compound  space group  system  functional  computed band gap [eV]  lab value
In3GaAlN5  R3m  -  vdW-DF  0.47  -
atokite (Pd<sub>3</sub>Sn)  -  (110) in-plane biaxial strain of +2%  HISS  0.00  -
KLiSnS<sub>2</sub>  C2/m, monoclinic  under 2 GPa  DFT-LDA  1.50  -
MoN2  P63/mmc  -2.4% uniaxial strain along [11-20]  DFT (PBEsol)  0.83  -
YAgS<sub>2</sub>  P-42<sub>1</sub>m, tetragonal  -  DD-r²SCANH  2.53  -
CaB2S4  Cccm  -  hybrid DFT (HSE06)  3.28  -
Ni<sub>8</sub>Sn  I4/mmm, tetragonal  (001) in-plane biaxial strain of -3%  hybrid DFT (HSE06)  0.00  -
MgYZn2Pb  I-4m2  -  OFR2  0.00  -
Al<sub>2</sub>B<sub>3</sub>P<sub>4</sub>As  R3m, rhombohedral  -  hybrid DFT (HSE06)  1.05  -
InGa4As2Sb3  Imm2  +1% biaxial strain in the (001) plane  HISS  0.81  -
ordered CdS<sub>0.25</sub>Se<sub>0.75</sub>  Pmn2<sub>1</sub>, orthorhombic  under 6 GPa  OFR2  1.06  -
MgZn2F6  P-31m  -  DD-RSH-CAM  11.49  -
AlSbO<sub>4</sub> (aluminum antimonate)  Cmcm, orthorhombic  -  evGW0@r²SCAN  4.02  -
V<sub>6</sub>IrGa  Pm-3, cubic  -  hybrid DFT (HSE06)  0.00  -
orthorhombic silver aluminum oxide  -  shear strain of +2.4% between the [001] and [010] directions  hybrid DFT (HSE06)  2.39  unstrained AgAlO2 (orthorhombic β, Pna21): band gap 2.95 eV
KCaScF<sub>6</sub>  P-6, hexagonal  -  DD-RSH-CAM  12.92  -